{"compound": "B-diniobium pentoxide", "space_group": "C2/c", "system": "C_{O} defect, on the 8f site with 2 Nb neighbours at a mean 1.94 Å", "method": "DD-RSH-CAM", "remark": "this charge state isn't settled", "C–Nb nearest-neighbour bond length for charge -2 [Å]": 1.83, "off-center distance of the C dopant, charge state -2 [Å]": 0.35}